Computed values

At the PBEsol level, YRhZnCd<sub>3</sub> in R3m (remark: doubtful) shows a G<sub>VRH</sub> of 22.51 GPa, an aggregate Young's modulus Y (VRH) of 62.95 GPa and a Hill-averaged Poisson ratio of 0.398.

According to PET-OMat-S (machine-learned potential), Ti<sub>6</sub>Pt<sub>7</sub>Al<sub>16</sub> in Fm-3m has a formation energy from the elements of -0.82 eV atom⁻¹.

According to r2SCAN+D3(BJ), platinum-site magnesium in 1T-PtSe<sub>2</sub> (1 in 9) has a lattice constant a of 3.745 angstrom, a c of 5.213 angstrom, an average distance from the dopant site to its 6 nearest neighbors of 2.621 angstrom and a volumetric strain based on volume per atom of -0.112 %.

At the HSE06 level, ScNi<sub>2</sub>Sb(11-20) surface in P6<sub>3</sub>/mmc (10.5 Å film) shows a work function Φ of 4.21 eV.

According to PBEsol, calcium-site strontium in CaSO<sub>4</sub> in I4<sub>1</sub>/a (1 in 8) has a ΔE<sub>sub</sub> of -0.12 eV.

At the PBEsol level, In<sub>4</sub>Al<sub>7</sub>GeAs<sub>10</sub>Sb<sub>2</sub> in Cm (far pair) (remark: doubtful: the reference from which the result counts may be unsound) shows a pair binding energy (negative = bound) of -0.097 eV.

According to HSE06, MoSi2-type Ti<sub>2</sub>Pd(101) surface in I4/mmm (8.8 Å film) has a work function Φ of 3.21 eV.

According to r2SCAN+rVV10, Ta<sub>3</sub>V<sub>3</sub>FeIr in R3 has a volume per atom of 14.7 Å3/atom.

At the optPBE-vdW level, Ti2Ir5Rh in I4/mmm shows a volume per atom of 14.7 Å3/atom.

According to r2SCAN+SOC, NbPt in Pmma has a calculated E<sub>g</sub> of 0.00 eV. In experiments on NbPt (phase not stated), the band gap is 0 eV (a metal, no gap).

At the HSE06 level, a neutral nitrogen vacancy (site 3 of 4) in V<sub>3</sub>W<sub>3</sub>N<sub>4</sub> in P4mm (40-atom cell) shows a DOS within ~0.4 eV of E<sub>F</sub> of 0.365 states/eV per atom.

According to sX-LDA, the (10-10) surface of KYTe2 in R-3m (7.7 Å film) has a calculated E<sub>g</sub> of 0.69 eV.

At the HSE06 level, CrTi2ZrN4 in R3m (remark: doubtful: it includes the strain energy of another functional's geometry) shows a formation energy from the elements of -1.50 eV atom⁻¹.

According to r²SCAN, Sr<sub>2</sub>GeNAs(010) surface in P2<sub>1</sub>/m (5.9 Å film) has a calculated E<sub>g</sub> of 0.49 eV.

At the HSE06 level, scheelite-type DyVO<sub>4</sub> shows a maximum local spin moment of 4.915 Bohr magnetons. Experiment gives DyVO4 (I41/amd) an ordered moment of 9 μB (for Dy, 1.85 K).

At the HISS level, Fe<sub>2</sub>PtPd(110) surface in P4/mmm (5.7 Å film) (remark: doubtful: it includes the strain energy of another functional's geometry) shows a surface energy γ of 1.63 J/m².